Calculations on PdOsS3 (space group P2/m) with r2SCAN+rVV10 yield a net moment of 0.00 μB per atom.
With r2SCAN+rVV10, we obtain for ErO5SbZr (space group C2/c, No. 15) (remark: 4f moments left out) a net moment of 0.00 μB per atom.
With r2SCAN+rVV10, we obtain for Al$_2$Si$_2$O$_5$(OH)$_4$ (space group Cc, no. 9) a net moment of 0.00 μB per atom.
With r2SCAN, we obtain for Mo$_2$Fe$_3$Si (space group P4$_3$32, no. 212) a net moment of 1.28 μB per atom.
With r2SCAN, we obtain for Mn2FeRhSi (space group P21) a net moment of 1.30 μB per atom.
Calculations on TiPd3Si3 (space group Cmcm) with r2SCAN yield a net moment of 0.00 μB per atom.
With r2SCAN, we obtain for Ti$_3$Ag$_2$Ge$_3$ (space group Cmcm, no. 63) a net moment of 0.00 μB per atom.
Calculations on SrMnVO$_5$ (space group C2/c, no. 15) with r2SCAN+U yield a net moment of 0.00 μB per atom.